Calculated properties

r²SCAN predicts that BaLa2Si2O8 (No. 148) has a formation energy of -3.44 eV/atom.
Experiment gives BeI2 (phase not stated) a formation enthalpy of -192.5 kJ/mol (298.15 K). HSE06+D3 gives BeI2 (No. 72) a formation energy of -0.60 eV/atom.
r²SCAN predicts that Co3Ni4Si13As (No. 146) has a formation energy of -0.37 eV/atom.
r2SCAN+rVV10 predicts that TlPbF3 (Pnma) has a formation energy of -2.23 eV/atom.
r2SCAN+rVV10 gives CsRbCdSiSe4 (Pca21) a formation energy of -1.03 eV/atom.
r²SCAN gives CsTiO(NO3)3 (No. 4) a formation energy of -1.12 eV/atom.
rev-vdW-DF2 gives Ca2LaBiTe2 (No. 164) a formation energy of -1.45 eV/atom.
r²SCAN gives NaCaTi3NbV2Co6Sb8 (No. 6) a formation energy of -0.49 eV/atom.
r²SCAN gives InGa3N4 (Cmc21) a formation energy of -0.46 eV/atom.
HSE predicts that ZnGa2SiN4 (No. 82) has a formation energy of -0.68 eV/atom.
GGA-PBEsol predicts that Sc5Se4 (R-3m) has a formation energy of -1.47 eV/atom.
r²SCAN predicts that MgCd4Ge2Te4Se3 (No. 156) has a formation energy of -0.56 eV/atom.
r2SCAN+U gives LiBa4CrRe2O12 (No. 166) a formation energy of -2.65 eV/atom.
r²SCAN predicts that Be2Mn2Al3Rh5Se16 (P2/m) has a formation energy of -0.75 eV/atom.
r²SCAN predicts that CsBa2Pd2Si15 (No. 216) has a formation energy of -0.19 eV/atom.
r²SCAN gives Mn2GaAlSi2 (No. 99) a formation energy of -0.23 eV/atom.
HSE predicts that Li2NiGeO4 (No. 12) has a formation energy of -1.87 eV/atom.
r²SCAN gives RbTe2O6 (No. 12) a formation energy of -1.30 eV/atom.
r²SCAN gives ScW2C3 (No. 166) a formation energy of -0.28 eV/atom.
r2SCAN+U predicts that Mg5Ni8O13 (No. 143) has a formation energy of -1.94 eV/atom.
r²SCAN gives Fe2Co3Al (No. 65) a formation energy of -0.32 eV/atom.
r2SCAN+rVV10 predicts that HfBeSi (No. 194) has a formation energy of -0.70 eV/atom.
r²SCAN predicts that V2CrSi (No. 40) has a formation energy of -0.44 eV/atom.
vdW-DF3-opt2 gives Na4Bi3 (No. 71) a formation energy of -0.32 eV/atom.